Calculated properties

- HfZr$_5$NbN$_7$ (R3m), neutral Zr vacancy (site 2 of 5), pure-element reservoirs, 42-atom supercell: DFT-r2SCAN formation energy 2.42 eV
- Sr6N2BiSb (Fm-3m), neutral N vacancy, 30-atom cell, from the pure elements: DFT-PBEsol formation energy 2.57 eV
- ZrSn$_3$S$_7$Se (P1), neutral S vacancy (site 1 of 7), pure-element reservoirs, 24-atom supercell: MACE-MPA-0+D3(BJ) (machine-learned potential) formation energy 1.74 eV
- Ba$_3$MgY$_3$Se$_8$ (R$\bar{3}$m), neutral Se self-interstitial, pure-element reservoirs, 30-atom supercell: DFT-r2SCAN formation energy 0.48 eV
- CaMg$_6$Y (P$\bar{6}$m2), neutral Y-on-Mg antisite (site 1 of 2), pure-element reservoirs, 48-atom supercell: r2SCAN-L (remark: doubtful: it includes the strain energy of another functional's geometry) formation energy 0.31 eV
- Cs3RbK2Bi2 (P3m1), neutral K vacancy (9-fold site), vs. pure elements, 32 atoms/cell: DFT-HSE06 (remark: doubtful: it includes the strain energy of another functional's geometry) formation energy 1.34 eV
- Y$_3$AuZn$_2$ (P4/mmm), neutral Zn vacancy, pure-element reservoirs, 24-atom supercell: DFT-PBEsol formation energy 1.37 eV
- Ru$_4$FeAl$_5$ (P4/mmm), neutral Ru-on-Al antisite (site 1 of 3), pure-element reservoirs, 40-atom supercell: DFT-r2SCAN (remark: doubtful) formation energy 1.88 eV
- Fe$_8$Al (I4/mmm), neutral interstitial H, in the aluminum-rich limit, using a cell of 27 atoms: DFT-PBEsol formation energy 0.03 eV
- VNi$_2$Ga (P6$_3$/mmc), neutral Ni vacancy, pure-element reservoirs, 32-atom supercell: BEEF-vdW (remark: doubtful: it includes the strain energy of another functional's geometry) formation energy 0.94 eV
- Pd$_2$SbTe$_3$ (P$\bar{3}$), neutral Te-on-Pd antisite (next to 2 Sb and 4 Te), pure-element reservoirs, 36-atom supercell: DFT-HSE06 (remark: doubtful: it includes the strain energy of another functional's geometry) formation energy 1.76 eV
- ZrPd$_6$Bi (P4/mmm), neutral Zr-on-Pd antisite (next to 8 Pd and 4 Zr), pure-element reservoirs, 32-atom supercell: DFT-r2SCAN formation energy 1.12 eV